transition-state theory on r²SCAN+rVV10 (no better than guessing on published processes) run on bare Mo(110) versus α-cristobalite SiO2(101) with 4.9 NH2 per nm², initial uptake of MoCl5 after the inhibitor aniline (100 Pa; a full layer wherever it stays), precursor at 10 Pa (remark: this method missed its lab check on sticking probabilities; first steps on ideal surfaces, not a film's selectivity; the limits are for a further step that takes 1 s or no time; the slab has a lower form; this approach missed its lab check on selectivity) finished: lower limit of log10 of the uptake rate on Mo(110) over that on aminated cristobalite (400 °C) = -1.8, lower limit of log10 of the uptake rate on Mo(110) over that on aminated cristobalite (550 °C) = -2.2, upper limit of log10 of the uptake rate on Mo(110) over that on aminated cristobalite (400 °C) = 0.0, upper limit of log10 of the uptake rate on Mo(110) over that on aminated cristobalite (550 °C) = 0.1